Simulation summary

* B4CaCo4La [P4/mmm]: r²SCAN+rVV10 ΔHf -0.39 eV atom⁻¹
* AgAuMg2 [Fm-3m]: r2SCAN meta-GGA ΔHf -0.43 eV atom⁻¹
* Hg2In4S7Se [R3m]: r2SCAN meta-GGA ΔHf -0.63 eV atom⁻¹
* H7Mg2Rb3 [I4/mmm]: r²SCAN+rVV10 ΔHf -0.35 eV atom⁻¹
* HfOsSi [F-43m]: r2SCAN meta-GGA ΔHf -0.31 eV atom⁻¹
* Au2RbSb2Sr [P-3m1]: r²SCAN+rVV10 ΔHf -0.73 eV atom⁻¹
* Ag3NbO14P3Sb [Cc]: r2SCAN meta-GGA ΔHf -1.88 eV atom⁻¹
* cubic potassium magnesium trichloride: HSE06 hybrid DFT ΔHf -2.04 eV atom⁻¹
* HSbSi2 [Pnma]: r²SCAN+D4 ΔHf 0.08 eV atom⁻¹
* AlCl4I [C2/c]: r2SCAN meta-GGA ΔHf -1.22 eV atom⁻¹
* BCa3N3 [P4/mmm]: r2SCAN meta-GGA ΔHf -1.27 eV atom⁻¹
* O6Pb3Ti [R3]: r2SCAN meta-GGA ΔHf -1.77 eV atom⁻¹